First-principles data

Calculations on Lu on Hf's site next to Sn on Hf's site in monoclinic HfO2 (space group P21/c) (charge +1, spin 1, about C1 symmetry, nucleus: O with 3 Hf at 2.05 to 2.21 Å, 2.58 Å from the atom with the most spin) with DFT-HSE06 yield an isotropic ¹⁷O hyperfine coupling a of -8.97 MHz, an axial ¹⁷O hyperfine coupling b (A∥ = a + 2b) of -8.45 MHz, a quadrupole coupling eQVzz/h of ¹⁷O of -2.24 MHz, a field-gradient asymmetry η of 0.71, a net spin on the atom (in its Voronoi cell) of 0.098 electrons and a net s spin on the atom (in its PAW sphere) of 0.003 electrons.
With PBEsol on HSE06 geometries, we obtain for Tc on Zr's site in monoclinic ZrO2 (space group P21/c) (charge +1, spin 1, about C1 symmetry, nucleus: O with 1 Tc at 2.00 Å and 2 Zr at 2.10 to 2.11 Å, 2.0 Å from the atom with the most spin) an isotropic ¹⁷O hyperfine coupling a of -2.08 MHz, an axial ¹⁷O hyperfine coupling b (A∥ = a + 2b) of -2.68 MHz, a quadrupole coupling eQVzz/h of ¹⁷O of -3.61 MHz and a net spin on the atom (in its Voronoi cell) of 0.044 electrons.
Calculations on $\mathrm{Cl_{O}}$–$\mathrm{Ga_{Al}}$ in alpha-alumina (space group R$\bar{3}$c) (charge 0, spin 1/2, about C1 symmetry, nucleus: O with 3 Al at 1.81 to 1.91 Å, 2.47 Å from the atom with the most spin) with DFT-HSE06 (remark: this charge is never the stable one) yield an isotropic ¹⁷O hyperfine coupling a of -17.2 MHz, an axial ¹⁷O hyperfine coupling b (A∥ = a + 2b) of -3.05 MHz, a net spin on the atom (in its Voronoi cell) of 0.023 electrons, a net s spin on the atom (in its PAW sphere) of 0.002 electrons and a net p spin on the atom (in its PAW sphere) of 0.013 electrons.